Calculated properties

crystal & space group & system & method & remark & result \\
\hline
gas-phase dissociative electron attachment e⁻ + AlMe2(NCO) → AlMe(NCO) + CH3⁻ & - & - & ωB97M-V//ωB97X-D3(BJ) & not checked against measurements & 0 K thermochemical threshold energy 3.63 eV \\
gaseous HfHCl2 & - & name: dichlorohydridohafnium & binary-encounter-Bethe (BEB) theory on Hartree-Fock orbitals with an ωB97M-V threshold & not checked against measurements; Hartree-Fock's electronic state may differ from DFT's & total electron ionization cross section at 50 eV 10.5 Å²; total electron ionization cross section at 70 eV 10.9 Å²; total electron ionization cross section at 100 eV 10.4 Å²; total electron ionization cross section at 200 eV 7.99 Å²; total electron ionization cross section at 500 eV 4.59 Å²; total electron ionization cross section at 1000 eV 2.76 Å² \\
zinc-blende InP & F-43m & Ge on In's site, charge +1, no free-carrier scattering & HSE06 (partly with r2SCAN force constants) + T-matrix and Boltzmann transport & the same calculation in r2SCAN missed its lab check on dopants that give free carriers; the defect's scattering is probably a little low & concentration of defects at which the phonon thermal conductivity at 300 K falls by 10% 1e+19 cm^-3; concentration of defects at which the phonon thermal conductivity at 300 K falls by 50% 1.5e+20 cm^-3 \\
Cu(C₃H₄N₂)₂⁺ (aq) & - & linear, singlet, ligand bound by 2 ring N, protonated at ring N ×2; ligand, in any protonation state: pyrazole & ωB97M-V/SMD//B3LYP-D4 with no outer waters & - & intrinsic atomic orbital (IAO) charge of the Cu atom 0.69 e; mean intrinsic atomic orbital charge per pyrazole ligand 0.15 e; most positive H atomic charge (IAO) 0.379 e \\